Simulation summary

3C-SiC (space group F-43m), B on Si's site next to B on Si's site, 3C polytype, charge 0, Cs symmetry, local vibrational mode: the 2nd highest of 4, mostly of atoms other than the defect's B and B, in a phonon gap by r²SCAN (remark: its lab check passed, but had no case like this) => isotopic shift of the harmonic frequency on replacing both ¹¹B atoms of the defect with ¹⁰B 0.8 cm-1
A-type lanthana, substitutional Si impurity at the La site paired with a substitutional Y impurity at the La site, charge +1, C1 but nearly Cs symmetry, local vibrational mode: the 4th highest of 4 by r²SCAN (remark: its lab check passed, but had no case like this) => Δω_harm (²⁸Si→³⁰Si at defect Si) -7.0 cm-1